## tetragonal Pt2Si3 (space group P-4c2, no. 116)
SCAN+rVV10 results
DOS near E_F (about ±0.4 eV): 0.374 states/eV per atom

## trigonal MgCoZn4O6 (space group P3, no. 143)
GGA-PBEsol results
mass density: 5.164 g/cm³
⟨d_NN⟩: 1.966 Å
unit-cell edge length a: 5.606 Å
cell length c: 5.207 Å
average distance from the Co site to its 4 nearest neighbors: 1.957 Å

## cubic MnCo2 (space group Fd-3m, no. 227), lattice parameters set to TiCo2 values
TM results
magnetic moment: 2.32 μ_B/atom

## tetragonal Nb5Cr (space group P4/mmm, no. 123)
MACE-MPA-0 (machine-learned potential) results
heat of formation: 0.05 eV/atom

## trigonal BiAs2Te3 (space group P-3m1, no. 164)
r²SCAN+D3(BJ) results
calculated bandgap: 0.00 eV

## orthorhombic MoAu2 (space group Immm, no. 71)
DFT-LDA results
calculated bandgap: 0.00 eV

## tetragonal MoPdNi2Ge2 (space group P4mm, no. 99), shear strain of +5.4% between the [110] and [001] directions
HSE results
DOS near E_F (about ±0.2 eV): 0.410 states/eV per atom

## tetragonal LaNi2Sb2 (space group I4/mmm, no. 139)
HSE12 results
DOS near E_F (about ±0.2 eV): 0.262 states/eV per atom

## orthorhombic Ru3Pt (space group Imm2, no. 44), shear strain of +4.5% between the [100] and [010] directions
vdW-DF-cx results
DOS near E_F (about ±0.2 eV): 1.075 states/eV per atom
average Fermi velocity: 3.817 10⁵ m/s

## rhombohedral MgCd4S2Se3 (space group R3m, no. 160)
MGGAC results
hole conductivity effective mass (directional harmonic mean): 0.451 m_0

## LuWO4 (space group I41/a)
r²SCAN results
heat of formation: -2.86 eV/atom

## Mn5Au3 (space group P4/mmm)
GGA-PBEsol results
remark: not the ground state
elastic constant C13: 128.5 GPa
elastic constant C33: 159.3 GPa
elastic constant C44: 98.49 GPa
largest local spin magnetic moment μ_spin: 3.833 μB
Poisson's ratio ν_H in the Hill approximation: 0.326
aggregate compressional wave velocity V_P: 4.175 km/s